Simulation summary

Zr3WN6 in Cmc21 was studied in G0W0 with spin-orbit coupling, where its calculated electronic band gap equals 2.5 eV.
InSbTe3 in R3m was studied in Boltzmann equation in r2SCAN+rVV10, where its coherence fraction κ_C/(κ_P + κ_C) at 300 K from r2SCAN BTE calculations equals 18.58 %, its mean fractional phonon linewidth ⟨Γ/ω⟩ at T = 300 K from vdW-corrected r²SCAN equals 5.6 % and its direction-averaged lattice contribution to the thermal conductivity at 300 K from Boltzmann transport theory at the r2SCAN level equals 0.76 W/(m K).
Within DFT-HSE06, TmSc(BO3)2 in R-3 (temperature: 300) is found to have a c-axis lattice thermal conductivity at 300 K from the Boltzmann transport equation with HSE06 of 8.02 W/(m K).
The (112) face of ZrSn4O10 in P-1, No. 2 was studied in DFT-r2SCAN, where its surface energy per unit area equals 1.2 J/m².